DFT results

* Y5NiAu4 (P4/mmm), (110) surface, 7.5 Å film: r²SCAN surface energy 1.10 J m-2
* Pd2CuSn4 (R-3m), (10-11) surface, 11.0 Å film: GGA-PBEsol surface energy 0.79 J m-2
* ScSbTe (I4/mmm), (100) surface, 4.1 Å film: SCAN+rVV10 (remark: doubtful: it includes the strain energy of another functional's geometry) surface energy 0.47 J m-2
* ZrNiAuAl(10-10) surface (P-3m1, #164), 3.7 Å thick: WC (remark: doubtful: it includes the strain energy of another functional's geometry) surface energy 2.40 J m-2
* VRhAs(100) surface (Pnma, #62), 6.0 Å thick: GGA-PBEsol surface energy 1.65 J m-2
* Sc2NiAl4Ge2(101) surface (I4/mmm, #139), 7.8 Å thick: HSE06 (remark: doubtful: it includes the strain energy of another functional's geometry) surface energy 1.34 J m-2
* Hf3N4 (R-3m), (11-20) surface, 8.5 Å film: r²SCAN surface energy 2.38 J m-2
* HgIn4As4Se(11-20) surface (R3m, #160), 4.3 Å thick: r²SCAN surface energy 0.37 J m-2
* Y3C2(11-20) surface (R-3m, #166), 7.2 Å thick: GGA-PBEsol surface energy 1.46 J m-2
* RuCuZn2(110) surface (Fm-3m, #225), 8.3 Å thick: rev-vdW-DF2 (remark: doubtful: it includes the strain energy of another functional's geometry) surface energy 1.58 J m-2
* YAg8 (I4/mmm), (100) surface, 8.8 Å film: GGA-PBEsol surface energy 1.10 J m-2
* SrSc4Ni5(110) surface (P4/mmm, #123), 4.5 Å thick: HSE06 (remark: doubtful: it includes the strain energy of another functional's geometry) surface energy 1.02 J m-2
* MgAl2B6(10-10) surface (P6/mmm, #191), 9.1 Å thick: HSE06 (remark: doubtful: it includes the strain energy of another functional's geometry) surface energy 2.99 J m-2
* V3C (Pmmn), (100) surface, 8.3 Å film: GGA-PBEsol surface energy 2.90 J m-2
* AgCu5(100) surface (Cmmm, #65), 10.9 Å thick: PET-OMAD-S (machine-learned potential) surface energy 1.67 J m-2
* Cs2Al2P2S(010) surface (C2/m, #12), 9.9 Å thick: WC (remark: doubtful: it includes the strain energy of another functional's geometry) surface energy 0.45 J m-2